As measured, FeO3Ti (ilmenite, R-3) has a formation enthalpy of -288.5 kcal/mol. When orthorhombic perovskite FeO3Ti is calculated with GGA-PBE (remark: doubtful: it includes the strain energy of another functional's geometry), the formation energy per atom is -2.1 eV/atom.
When Sr4AuInN2 (Amm2) is calculated with GGA-PBE, the computed band gap Eg is 0.0 eV.
We ran GGA-PBE on Mg5Se6Zn (R3, no. 146) and found that its effective mass of electrons is 0.18 mₑ.
When AgTaP2 (R-3m) (at 2.5 GPa) is calculated with GGA-PBEsol, the computed band gap Eg is 0.0 eV.